Simulation summary

crystal	method	remark	result
isolated Fe adatom on the bare ZrN(100) surface	transition-state theory on RPBE with r2SCAN+rVV10's prefactor	the same calculation in r2SCAN+rVV10 missed its lab check on barriers; the program warned about an electronic state	rate per path of hopping in the easiest direction (25 °C) 0.55 s⁻¹; rate per path of hopping in the easiest direction (100 °C) 240 s⁻¹; rate per path of hopping in the easiest direction (250 °C) 240000 s⁻¹; rate per path of hopping in the easiest direction (400 °C) 1.1e+07 s⁻¹
single Os adatom on the Zn(0001) surface	transition-state theory on r2SCAN+rVV10	this method missed its lab check on barriers; the adatom is partly embedded, or the surface buckles under it; the prefactor is assumed, and may be tenfold off	rate per path of hopping in the easiest direction (25 °C) 9.2e-07 s⁻¹; rate per path of hopping in the easiest direction (100 °C) 0.0070 s⁻¹; rate per path of hopping in the easiest direction (250 °C) 200 s⁻¹; rate per path of hopping in the easiest direction (400 °C) 64000 s⁻¹
single Ta adatom on W(110) with both in-plane lattice constants reduced by 1.5%	transition-state theory on PBEsol with r2SCAN+rVV10's prefactor	not checked against measurements	rate per path of hopping in the easiest direction (25 °C) 0.74 s⁻¹; rate per path of hopping in the easiest direction (100 °C) 220 s⁻¹; rate per path of hopping in the easiest direction (250 °C) 140000 s⁻¹; rate per path of hopping in the easiest direction (400 °C) 5.1e+06 s⁻¹
isolated C adatom on the bare RuAl(110) surface	transition-state theory on r2SCAN+rVV10 with rev-vdW-DF2's prefactor	this method missed its lab check on barriers; the program warned about an electronic state; the slab's magnetism may be an artefact	rate per path of hopping in the easiest direction (25 °C) 9.8e-18 s⁻¹; rate per path of hopping in the easiest direction (100 °C) 8.9e-12 s⁻¹; rate per path of hopping in the easiest direction (250 °C) 5.5e-05 s⁻¹; rate per path of hopping in the easiest direction (400 °C) 0.32 s⁻¹
one Pt adatom on monolayer WS2 stretched biaxially by 3%	transition-state theory on PBEsol with r2SCAN+rVV10's prefactor	the same calculation in r2SCAN+rVV10 missed its lab check on barriers	rate per path of hopping in the easiest direction (25 °C) 0.0097 s⁻¹; rate per path of hopping in the easiest direction (100 °C) 8.8 s⁻¹; rate per path of hopping in the easiest direction (250 °C) 21000 s⁻¹; rate per path of hopping in the easiest direction (400 °C) 1.6e+06 s⁻¹
a single Al adatom on Ta(110) under 3% of biaxial compression	transition-state theory on RPBE with r2SCAN+rVV10's prefactor	not checked against measurements	rate per path of hopping in the easiest direction (25 °C) 1e+08 s⁻¹; rate per path of hopping in the easiest direction (100 °C) 8.6e+08 s⁻¹; rate per path of hopping in the easiest direction (250 °C) 1e+10 s⁻¹; rate per path of hopping in the easiest direction (400 °C) 3.9e+10 s⁻¹
a single F adatom on Rh(111)	transition-state theory on PBEsol	the same calculation in r2SCAN+rVV10 missed its lab check on barriers	rate per path of hopping in the easiest direction (25 °C) 1.8e+10 s⁻¹; rate per path of hopping in the easiest direction (100 °C) 6e+10 s⁻¹; rate per path of hopping in the easiest direction (250 °C) 2.4e+11 s⁻¹
Co monomer on Cu(111) with a quarter of the first-layer atoms replaced by Ti	transition-state theory on PBEsol with r2SCAN+rVV10's prefactor	not checked against measurements; the adatom is metastable, as it's lower once it enters or rearranges the surface; functionals disagree on its spin; the added element's arrangement is assumed	rate per path of hopping in the easiest direction (25 °C) 390 s⁻¹; rate per path of hopping in the easiest direction (100 °C) 35000 s⁻¹; rate per path of hopping in the easiest direction (250 °C) 6e+06 s⁻¹; rate per path of hopping in the easiest direction (400 °C) 1e+08 s⁻¹
a single H adatom on Au(111)	transition-state theory on PBEsol with r2SCAN+rVV10's prefactor	the same calculation in r2SCAN+rVV10 missed its lab check on barriers; only a scale, as the barrier is under 3 kT	rate per path of hopping in the easiest direction (25 °C) 1e+12 s⁻¹; rate per path of hopping in the easiest direction (100 °C) 1.6e+12 s⁻¹; rate per path of hopping in the easiest direction (250 °C) 2.9e+12 s⁻¹; rate per path of hopping in the easiest direction (400 °C) 3.9e+12 s⁻¹
a single Al adatom on monolayer WSe2	transition-state theory on HSE06//r2SCAN+rVV10 with r2SCAN+rVV10's prefactor	the same calculation in r2SCAN+rVV10 missed its lab check on barriers; the program warned about an electronic state; only a scale, as the barrier is under 3 kT	rate per path of hopping in the easiest direction (250 °C) 2e+11 s⁻¹; rate per path of hopping in the easiest direction (400 °C) 3.9e+11 s⁻¹
isolated Zr adatom on a 1T-HfS2 monolayer	transition-state theory on rev-vdW-DF2 with r2SCAN+rVV10's prefactor	the same calculation in r2SCAN+rVV10 missed its lab check on barriers	rate per path of hopping in the easiest direction (25 °C) 0.00014 s⁻¹; rate per path of hopping in the easiest direction (100 °C) 0.29 s⁻¹; rate per path of hopping in the easiest direction (250 °C) 1700 s⁻¹; rate per path of hopping in the easiest direction (400 °C) 210000 s⁻¹
Co monomer on Al(111) with a quarter of the first-layer atoms replaced by Zr	transition-state theory on RPBE with r2SCAN+rVV10's prefactor	not checked against measurements; the adatom is metastable, as it's lower once it enters or rearranges the surface; functionals disagree on its spin; the added element's arrangement is assumed	rate per path of hopping in the easiest direction (25 °C) 4.6e+06 s⁻¹; rate per path of hopping in the easiest direction (100 °C) 7.7e+07 s⁻¹; rate per path of hopping in the easiest direction (250 °C) 1.9e+09 s⁻¹; rate per path of hopping in the easiest direction (400 °C) 1.2e+10 s⁻¹